| Crystal | Symmetry | Method | Remark | NbMoCr2C2–NbMoV2C2 mixing energy (P4mm endmembers as reference) [meV per atom] |
|---|---|---|---|---|
| CrVMoNbC2 | P4mm | TPSS | doubtful: it includes the strain energy of another functional's geometry | -27.56 |